Simulation summary

## amorphous Al2O3 with 7.2 OH per nm², reaction O-H* + SiMe3(NMe2) → O-SiMe3* + HNMe2 (first ligand exchange), 1.11 nm² cell
r²SCAN+rVV10 results
remark: not checked against measurements; one patch of a glass that a learned potential made
binding energy before reaction (negative if bound): -1.16 eV
E(separated products) − E(separated reactants): -1.03 eV
reaction energy at the most stable site found, from separated reactants to separated products: -1.09 eV
ΔE$_{rxn}$ from the separated reactants to the adsorbed products, prior to desorption: -1.70 eV
desorption energy of the volatile product: 0.66 eV

## bare Ru(0001) surface, reaction Ru(EtCp)2 → C14H17Ru* + H* (dissociative adsorption), 1.01 nm² slab cell
r²SCAN+rVV10 results
remark: not checked against measurements
binding energy before reaction (negative if bound): -1.80 eV
overall reaction energy, from the separated reactants to the product: -1.73 eV
energy of reaction from isolated reactants to product, at the best site identified: -1.80 eV

## H/Ge(110), reaction AsH3(g) + H* → AsH2* + H2(g) (exchange with a surface group; the two bonds swap partners) at a surface Ge atom, 1.36 nm² slab cell
ωB97M-V//r²SCAN+rVV10 with a CCSD(T) cluster correction results
remark: not checked against measurements
binding energy before reaction (negative if bound): -0.18 eV
E(separated products) − E(separated reactants): -0.49 eV
ΔE$_{rxn}$ from the separated reactants to the adsorbed products, prior to desorption: -0.54 eV
desorption energy of the volatile product: 0.05 eV

## otherwise H-saturated Si(001)(2×1) containing rebonded SB steps, reaction Si2H6(g) → SiH3* + SiH3* (dissociative adsorption; SiH3 goes to the Si atom and SiH3 to the Ge atom) at two neighbouring rebonded atoms at a step's foot (bare Si and bare Ge), 4.73 nm² slab cell
r²SCAN+rVV10 results
remark: not checked against measurements
binding energy before reaction (negative if bound): -0.53 eV
overall reaction energy, from the separated reactants to the product: -2.52 eV

## TiO$_2$ (rutile, P4₂/mnm, clean (110) surface), ligand transfer O* + CCl4 → O-CCl3* + Cl*, which hands Cl to a top Ti atom (originally bonded to 5 O), lateral cell area of 1.15 nm²
rev-vdW-DF2//r²SCAN+rVV10 results
remark: not checked against measurements; sensitive to the slab's thickness
initial-state adsorption energy E$_{ads}$ (negative values indicate binding): -0.58 eV

## Si(100)-(2×1), with one H on each dimer atom, etch step (*Si)2(*SiH)SiH + Br2(g) → (*Si)2SiHBr + *SiHBr (Br2 breaking the Si-Si dimer bond), 1.18 nm² cell
r²SCAN+rVV10 results
remark: not checked against measurements
initial-state adsorption energy E$_{ads}$ (negative values indicate binding): -0.36 eV
reaction energy ΔE$_r$ from the isolated reactants to the product: -2.66 eV

## hydroxylated α-cristobalite SiO$_2$(101) with 4.9 single silanols per nm², reaction O-WCl4* + H2O → O-WCl3(OH)* + HCl (co-reactant's ligand exchange; following O-H* + WCl5 → O-WCl4* + HCl; the grafted W is bonded to one O and one OH of the surface), 1.63 nm² slab cell
HSE06-D3(BJ)//r²SCAN+rVV10 with a ωB97M-V cluster correction results
remark: not checked against measurements
binding energy before reaction (negative if bound): -1.32 eV
E(separated products) − E(separated reactants): 0.12 eV
ΔE$_{rxn}$ from the separated reactants to the adsorbed products, prior to desorption: -0.21 eV
desorption energy of the volatile product: 0.33 eV

## stepped 4H-SiC(0001) surface with bilayer steps, H-terminated except at the reaction site, reaction H(g) + F* → HF(g) (abstraction by a radical) at a surface C atom at a step's edge, with an H-terminated C neighbour, 2.62 nm² supercell
r²SCAN+rVV10 results
remark: not checked against measurements
binding energy before reaction (negative if bound): -0.07 eV
E(separated products) − E(separated reactants): -1.85 eV
ΔE$_{rxn}$ from the separated reactants to the adsorbed products, prior to desorption: -2.06 eV
desorption energy of the volatile product: 0.21 eV

## clean InN(0001)-(2×2) with In adatoms, reaction SiH4(g) → SiH3* + H* (dissociative adsorption; SiH3 goes to the In adatom and H to the In rest atom) at an adatom and the nearest rest atom (bare In and bare In), 1.30 nm² slab cell
r²SCAN+rVV10 results
remark: not checked against measurements
binding energy before reaction (negative if bound): -0.42 eV

## clean β2(2×4) reconstruction of GaAs(001), reaction Al(CH3)3(g) → Al(CH3)2* + CH3* (dissociative adsorption) at the two atoms of one dimer (bare As and bare As), top-dimer site, 2.55 nm² simulation cell
HSE06-D3(BJ)//r²SCAN+rVV10 results
remark: not checked against measurements
binding energy before reaction (negative if bound): -1.35 eV
overall reaction energy, from the separated reactants to the product: -1.55 eV

## clean Si(001)-(2×1) with one top-layer As neighbour that is not bonded to the reaction site, at the nearest like site, reaction Si2H6(g) → Si2H5* + H* (dissociative adsorption) at the two atoms of one dimer (bare Si and bare Si), 2.36 nm² slab cell
r²SCAN+rVV10 results
remark: not checked against measurements
binding energy before reaction (negative if bound): -0.60 eV
overall reaction energy, from the separated reactants to the product: -2.61 eV

## β-Si$_3$N$_4$(0001) with 6.0 surface NH$_2$ and 6.0 surface NH species per square nanometre, reaction N-Hf(NH2)2(NMe2)* + NH3 → N-Hf(NH2)3* + HNMe2 (co-reactant's ligand exchange; following N-H* + Hf(NMe2)4 → N-Hf(NMe2)3* + HNMe2 and then N-Hf(NMe2)3* + NH3 → N-Hf(NH2)(NMe2)2* + HNMe2 and then N-Hf(NH2)(NMe2)2* + NH3 → N-Hf(NH2)2(NMe2)* + HNMe2; the grafted Hf is bonded to one N, one NH and one NH2 of the surface), 1.50 nm² slab cell
HSE06-D3(BJ)//r²SCAN+rVV10 results
remark: not checked against measurements
binding energy before reaction (negative if bound): -0.75 eV
E(separated products) − E(separated reactants): 0.23 eV
reaction energy at the most stable site found, from separated reactants to separated products: 0.13 eV
ΔE$_{rxn}$ from the separated reactants to the adsorbed products, prior to desorption: -0.47 eV
desorption energy of the volatile product: 0.70 eV

## bare β-Ga2O3(010), reaction SiMe3(NMe2) → SiMe3* + NMe2* (dissociative adsorption), 1.37 nm² cell
r²SCAN+rVV10 results
remark: not checked against measurements
binding energy before reaction (negative if bound): -2.08 eV
overall reaction energy, from the separated reactants to the product: -3.49 eV

## hydroxylated HfO$_2$ (monoclinic) ($\bar{1}$11), 2.3 terminal + 2.3 bridging OH/nm^2, reaction O-H* + Hf(OiPr)4 → O-Hf(OiPr)3* + iPrOH (first ligand exchange), 1.31 nm² slab cell
r²SCAN+rVV10 results
remark: not checked against measurements
binding energy before reaction (negative if bound): -4.14 eV
E(separated products) − E(separated reactants): -3.26 eV
ΔE$_{rxn}$ from the separated reactants to the adsorbed products, prior to desorption: -3.58 eV
desorption energy of the volatile product: 0.32 eV

## InP(001)-2×2:H, reaction Ga(C2H5)3(g) + H* → Ga(C2H5)2* + C2H6(g) (exchange with a surface group; the molecule's C atom bonds to the surface group's H atom, and the rest of the molecule stays on the surface) at a surface P atom, 1 H atom per dimer, A$_{cell}$ = 1.39 nm²
RPBE//r²SCAN+rVV10 results
remark: not checked against measurements
binding energy before reaction (negative if bound): 0.19 eV
E(separated products) − E(separated reactants): -1.03 eV
ΔE$_{rxn}$ from the separated reactants to the adsorbed products, prior to desorption: -0.34 eV

## clean GaN(0001)-(2×2) with Ga adatoms, reaction HCl(g) → Cl* + H* (dissociative adsorption; Cl goes to the Ga adatom and H to the Ga rest atom) at an adatom and the nearest rest atom (bare Ga and bare Ga), 1.05 nm² slab cell
HSE06-D3(BJ)//r²SCAN+rVV10 results
remark: not checked against measurements
binding energy before reaction (negative if bound): -0.27 eV
overall reaction energy, from the separated reactants to the product: -2.09 eV